DFT results

orthorhombic Cs2H4AsP in No. 44 / DFT-r2SCAN / harmonic mean of the directional hole effective masses 0.665 m_e / maximum zone-centre phonon frequency ω_max of the modelled cell 2298 1/cm / mixing enthalpy with respect to Amm2 CsH2As and Amm2 CsH2P 0.987 meV per atom
hexagonal CaAg3Si2 in No. 191, with the lattice vectors of CaAg3Ga2 / DFT-PBEsol / mean density of states in a window of roughly ±0.2 eV centred on EF 0.458 states/eV per atom / direction-averaged ωp 5.548 eV / Drude ħω_p (ab-plane component) 5.515 eV / Drude plasma energy ħω_p along the c axis 5.614 eV / ⟨ρλ⟩ (orientational average) 12.23 10⁻¹⁶ Ω m² / resistivity–mean free path product in the basal plane 11.55 10⁻¹⁶ Ω m²
tetragonal FeSnSi in No. 139 / DFT-r2SCAN / calculated VBM–CBM gap 0.00 eV
MnHfN2 in P3m1, on the lattice of ZnHfN2 / DFT-HSE06 / total magnetic moment per atom 1.25 μ_B/atom
hexagonal NbRuSi in No. 187, +3% equibiaxial strain in (10-10) / PET-OMat-S (machine-learned potential) / atomic volume 15.5 Å³ per atom
cubic YAuAgIn in No. 216 / DFT-r2SCAN / mean density of states in a window of roughly ±0.2 eV centred on EF 0.347 states/eV per atom / mean carrier speed at the Fermi energy 7.819 10⁵ m/s / direction-averaged ωp 5.232 eV / ⟨ρλ⟩ (orientational average) 14.69 10⁻¹⁶ Ω m²
cubic NiIr3 in No. 221 / DFT-r2SCAN / atomic volume 13.5 Å³ per atom
tetragonal InGaAlBN4 in No. 82 / PET-MAD-S 1.6 (machine-learned potential) / E_f -0.67 eV per atom
YCo2GeAs in Fmm2 / DFT-r2SCAN / mean density of states in a window of roughly ±0.4 eV centred on EF 0.498 states/eV per atom / spin polarization near the Fermi level -1.63 % / maximum zone-centre phonon frequency ω_max of the modelled cell 294.9 1/cm / maximum site-projected spin moment 0.874 Bohr magnetons
tetragonal BaCu2BP in No. 107, with the lattice vectors of BaIr2BP / vdW-DF / mean density of states in a window of roughly ±0.2 eV centred on EF 0.452 states/eV per atom
tetragonal Cd4HgSeTe4 in No. 82, uniaxial [110] strain of +2.4% / DFT-PBEsol (remark: without LO-TO splitting) / highest-frequency Γ mode without LO–TO splitting 172 1/cm
MgZn2P2 in P-3m1 / PET-OMat-S (machine-learned potential) (remark: without LO-TO splitting) / highest-frequency Γ mode without LO–TO splitting 288 1/cm
cubic YZrInGa in No. 216 / SOGGA / atomic volume 21.6 Å³ per atom
trigonal NaAgPtF6 in No. 149 / SevenNet-0 (machine-learned potential) / atomic volume 15.4 Å³ per atom
orthorhombic AgTaWMo in No. 35 / DFT-r2SCAN / λe-ph 0.775 / mean free path of electrons at 300 K 5.155 nm
orthorhombic In4AlN5 in No. 44, uniaxial [010] strain of -1.2% / DFT-HSE06 / calculated VBM–CBM gap 1.10 eV
monoclinic Pb4STe3 in No. 12, uniaxial [010] strain of -0.75% / GFN1-xTB (tight binding) / ΔE vs. the undeformed cell 0.266 meV per atom / uniaxial tensile stress (negative in compression) -0.412 GPa
tetragonal Mg2HgZn2Se5 in No. 119, P = 0.5 GPa / r2SCAN+D4+SOC / atomic volume 24.9 Å³ per atom
Zr3SSe5 in P3m1, at 2 GPa / TASK / calculated smallest valence-to-conduction band gap at the same k-point 1.482 eV
monoclinic La4C4SO3 in No. 8 / DFT-PBEsol / E_f -1.60 eV per atom
trigonal Ge4SnC3 in No. 156 / MACE-MPA-0 (machine-learned potential) / lowest Γ-point phonon frequency excluding acoustic modes (imaginary reported as negative) 45.81 1/cm
monoclinic Cs2AuAlH6 in No. 8 / DFT-PBEsol (remark: doubtful) / CBM effective mass 0.93 m_e
tetragonal ZnLa2N2 in No. 139 / DFT-HSE06 / mean density of states in a window of roughly ±0.4 eV centred on EF 0.262 states/eV per atom / maximum zone-centre phonon frequency ω_max of the modelled cell 476.9 1/cm
Sn2Ge2STe2Se in Pm / rev-vdW-DF2 / lowest Γ-point phonon frequency excluding acoustic modes (imaginary reported as negative) 22.57 1/cm